First-principles data

Cu1 N4 Na2 O12 [P21/c, no. 14]; r²SCAN; on-site magnetic moment m_Cu: 0.66 μ_B
CePaMoO6 [P-31c]; r2SCAN+U; on-site magnetic moment m_Ce: 0.25 μ_B; on-site magnetic moment m_Pa: 0.06 μ_B; on-site magnetic moment m_Mo: 1.63 μ_B
Br2 I1 Mn1 [Cm, no. 8]; r2SCAN+U+rVV10; on-site magnetic moment m_Mn: 4.20 μ_B; on-site magnetic moment m_I: -0.26 μ_B
CrTeS [P3m1]; r2SCAN+rVV10; on-site magnetic moment m_Cr: 2.61 μ_B; on-site magnetic moment m_Te: -0.16 μ_B; on-site magnetic moment m_S: -0.13 μ_B